Simulation summary

MoSi (#129), (100) facet, top layer MoSi, then MoSi by r²SCAN -> γ_surf 2.9 J m-2
YScZn2Sn2 (P63/mmc), (10-14) surface, ending in Zn over Sn by r²SCAN -> γ_surf 1.1 J m-2
cubic diamond (C), (100) facet, top layer C, then C by r²SCAN -> γ_surf 5.2 J m-2; vs experiment: C (diamond, Fd-3m): surface energy = 5 J/m² (freshly cleaved, rounded value)
Zr2CuLaN4 (#63), (100) facet, top layer Zr2CuLaN4, then Zr2CuLaN4 by r²SCAN -> γ_surf 1.8 J m-2
SnCu3 (#139), (001) facet, top layer half a plane of CuSn, then 2 Cu by r²SCAN -> γ_surf 1.3 J m-2
BaGe3 (#194), (0001) facet, top layer BaGe3, then BaGe3 by r²SCAN -> γ_surf 0.4 J m-2
AgHf2 (#139), (101) facet, top layer half a plane of Ag, then Hf by r²SCAN -> γ_surf 2.1 J m-2
Cu3CaO4 (#223), (100) facet, top layer half a plane of CaCu2, then CuO4 by r²SCAN -> γ_surf 1.4 J m-2
orthorhombic InAgS2, (010) facet, top layer InAgS2, then InAgS2 by r²SCAN -> γ_surf 0.4 J m-2
SnZnNd (#194), (10-14) facet, top layer Zn, then Sn by r²SCAN -> γ_surf 1.1 J m-2
InPt2Hf2Sb (#122), (001) facet, top layer half a plane of Pt, then Hf2InSb by r²SCAN -> γ_surf 1.9 J m-2
BiAgK2 (#63), (110) facet, top layer K, then Bi by r2SCAN+rVV10 -> γ_surf 0.4 J m-2
SnAu3P7 (#11), (100) facet, top layer Au2Sn, then 2 P by r²SCAN -> γ_surf 0.6 J m-2
Ca2RhNbO6 (P21/c), (010) surface, ending in half a plane of O over half a plane of O, Ca, O, RhNb, O, Ca, 2 O, 2 O and Ca by r²SCAN -> γ_surf 1.8 J m-2
AuTa14S2 (#148), (10-11) facet, top layer half a plane of Au, then Ta by r²SCAN -> γ_surf 2.5 J m-2
melilite-type Be2Dy2GeO7, (101) facet, top layer Dy, then O by r²SCAN -> γ_surf 1.7 J m-2
K2U3O20I4 (#2), (001) facet, top layer OI (out of O3I), then 2 O (out of O3I) and I by r²SCAN -> γ_surf 0.3 J m-2
Li3Sr2NbN4 (Pnnm), (011) surface, ending in Li over Li and N by r²SCAN -> γ_surf 0.6 J m-2
CaTi4P6O24 (#148), (10-14) facet, top layer O, then Ti2O3, O and PO by r²SCAN -> γ_surf 0.9 J m-2
AlZnLa2 (#123), (100) facet, top layer half a plane of ZnAl, then 2 La by r²SCAN -> γ_surf 1.1 J m-2
AlPtU (#189), (10-10) facet, top layer U, then Pt by r²SCAN -> γ_surf 1.5 J m-2
YMg2Ni9 (R-3m), (0001) surface, ending in half a plane of Ni over Mg by r²SCAN -> γ_surf 1.9 J m-2
Li4Sr3Si2N6 (C2/m), (11-1) surface, ending in Li over LiSrN by r²SCAN -> γ_surf 0.9 J m-2
Heusler Co2ZrSn (Fm-3m), (111) surface, ending in half a plane of Zr over Co by r²SCAN -> γ_surf 2.5 J m-2